Simulation summary

SnCr2MnO6 (space group R3, No. 146), Fe on the Mn site, 1 in 4 by r2SCAN meta-GGA → net spin moment of the cell 5 μB, largest spin moment on one atom 4.262 μB
IrRb3O4 (space group I4/mmm, No. 139), Cl on the O site, 25% Cl by r2SCAN meta-GGA → net spin moment of the cell 1 μB, largest spin moment on one atom 0.409 μB
rock salt PbTe (space group Fm-3m, No. 225), Sn on the Te site, 1 in 16 by r2SCAN meta-GGA (remark: doubtful) → net spin moment of the cell 0.250 μB, largest spin moment on one atom 0.082 μB
wurtzite GaN, Na on the Ga site, 1 in 18 by DFT (PBEsol) → net spin moment of the cell 1.999 μB, largest spin moment on one atom 0.247 μB
θ-Al2O3 (space group C2/m), Re substituting for Al (4-fold site), 6.25% Re by r²SCAN+rVV10 → net spin moment of the cell 2 μB, largest spin moment on one atom 1.075 μB
scheelite-type WSrO4, Hf on the W site, 25% Hf by DD-r²SCANH → net spin moment of the cell 2 μB
Rb3SbF6 (space group R3, No. 146), Zn on the Sb site, 1 in 4 by r2SCAN meta-GGA → net spin moment of the cell 1 μB, largest spin moment on one atom 0.062 μB
ordered LiCl0.75Br0.25 (space group Pm-3m, No. 221), Mg on the Li site (next to 6 Cl), 1 in 32 by DFT (PBEsol) → net spin moment of the cell 0.997 μB, largest spin moment on one atom 0.192 μB, median energy of the optical transitions 9.091 eV
TiCs2Sb2 (space group Ibam, No. 72), neutral Sb monovacancy, 30-atom cell by r²SCAN+rVV10 → net spin moment of the cell 3 μB, largest spin moment on one atom 1.206 μB
AlV3 (space group Pm-3n, No. 223), Ti on the Al site, 1 in 8 by r2SCAN meta-GGA (remark: doubtful) → net spin moment of the cell 11.73 μB
NiCoIr2 (space group I4/mmm, No. 139), Zn on the Co site, 20% Zn by DFT (PBEsol) (remark: doubtful) → net spin moment of the cell 2.729 μB
TaLa2NaO6 (space group R3, No. 146), neutral La monovacancy (site 1 of 2), 30-atom cell by r²SCAN+SOC → net spin moment of the cell 2.99 μB, largest orbital moment on one atom, in size 0.002 μB
PbLaCsF6 (space group P3, No. 143), neutral F monovacancy (4-fold site), 27-atom cell by r²SCAN+rVV10 → net spin moment of the cell 1 μB, largest spin moment on one atom 0.121 μB
ordered ZnS0.5Te0.5 (space group P3m1, No. 156), neutral Zn monovacancy (site 4 of 8), 48-atom cell by N12 (remark: doubtful) → net spin moment of the cell 0.322 μB, largest spin moment on one atom 0.050 μB
Al2B5N7 (space group R3m, No. 160), C on the N site (site 4 of 7), 3.57% C by HLE16 (remark: doubtful) → net spin moment of the cell 0.191 μB, largest spin moment on one atom 0.035 μB
BaNiSe2O8 (space group R-3), neutral O vacancy (3-fold site), 36-atom cell by r2SCAN meta-GGA → net spin moment of the cell 6 μB, largest spin moment on one atom 1.704 μB
SiN2 (space group Pa-3, No. 205), Bi on the Si site, 1 in 16 by r2SCAN meta-GGA → net spin moment of the cell 1 μB, largest spin moment on one atom 0.149 μB
RbCrC2O6 (space group R-3), Ge substituting for C, 1 in 8 by DFT-LDA → net spin moment of the cell 12 μB, largest spin moment on one atom 3.035 μB
CoCs3Cl5 (space group I4/mcm, No. 140), Br on the Cl site (next to 1 Co), 1 in 20 by WC → net spin moment of the cell 12 μB, largest spin moment on one atom 2.453 μB
Zn5HgS6 (space group P3m1, No. 156), P on the S site (site 5 of 6), 1 in 24 by BEEF-vdW (remark: doubtful: the moment doesn't fit the electron count, so bands are partly filled on this k-mesh) → net spin moment of the cell 0.556 μB, largest spin moment on one atom 0.101 μB
La2TaNbO8 (space group C2), N substituting for O (site 1 of 4), 1 in 16 by DFT (PBEsol) → net spin moment of the cell 1 μB
Ti2Si5C7 (space group R3m, No. 160), N on the C site (site 6 of 7), 14.3% N by DFT (PBEsol) (remark: doubtful) → net spin moment of the cell 0.133 μB, largest spin moment on one atom 0.064 μB
β-Ga2Se3, Cd on the Ga site (site 2 of 2), 1 in 20 by PBEsol+D3 (remark: doubtful: the moment doesn't fit the electron count, so bands are partly filled on this k-mesh) → net spin moment of the cell 0.750 μB, largest spin moment on one atom 0.283 μB
K2TaNbO6 (space group Cm), Zr substituting for Nb, 1 in 4 by DD-PBE0 (remark: doubtful) → net spin moment of the cell 1 μB